compound	space group	system	method	remark	¹⁷⁷Hf isotropic hyperfine parameter a_iso [MHz]	¹⁷⁷Hf anisotropic hyperfine parameter b (A∥ = a + 2b) [MHz]
monoclinic HfO2	-	niobium-for-hafnium substitution adjacent to an oxygen-site vacancy, charge 0, spin 1/2, on the O site with 4 Hf at a mean 2.20 Å, about C1 symmetry, nucleus: Hf with 7 O at 2.04 to 2.26 Å, 3.32 Å from the atom with the most spin	DD-PBE0 on HSE06 geometries	hardly checked against measurements for such a metal; the isotropic part lacks core polarization	7.20	0.28
ordered Hf0.5Zr0.5O2	Pc, No. 7	fluorine-for-oxygen substitution adjacent to a gallium-for-hafnium substitution, polar orthorhombic phase, Hf and Zr in alternate (001) planes, charge +1, spin 1/2, on the O site with 2 Hf and 1 Zr at a mean 2.11 Å, about C1 symmetry, nucleus: Hf with 7 O at 2.01 to 2.40 Å, 2.4 Å from the atom with the most spin	HSE06	a lower, rearranged state exists; the isotropic part lacks core polarization	-10.2	-0.68